Computed values

| formula | symmetry | functional | result |
|---|---|---|---|
| HfZr2Se4S2 | P-3m1 | r²SCAN+rVV10 | density ρ 5.57 g/cm³; E_hull (compound itself excluded from the hull) 12 meV atom⁻¹ |
| orthorhombic HoRuB2 | Pnma | DFT-PBE | density ρ 9.65 g/cm³; E_hull (compound itself excluded from the hull) -18 meV atom⁻¹; electronic density of states at the Fermi level N(EF) 0.69 per eV per atom |